Computed values

We ran r2SCAN on a Si vacancy near the interface of coherently strained Ge on Si(001) (7.5 Å into the Si from interface 1, at a site bonded to 4 Si, Fermi level at the VBM of Ge, against Si) (remark: one site in one model; not checked against measurements) and found that its formation energy (charge 0) is 3.97 eV, its formation energy (charge -1) is 3.60 eV and its formation energy (charge -2) is 3.33 eV. When AlCl3* dissociation into AlCl2* and Cl* on Al-terminated Al3Ti(110) with 6.4 preadsorbed I atoms per nm² (1.4 nm² cell) is calculated with RPBE//rev-vdW-DF2 (remark: the layer has a lower arrangement that the search missed; the saddle has no imaginary mode on a rigid slab; getting through the layer probably has a higher barrier; the saddle is mainly another motion than the bond's breaking; it binds differently on the clean surface), the energy of the transition state less that on the clean surface, both relative to the gas is 3.39 eV.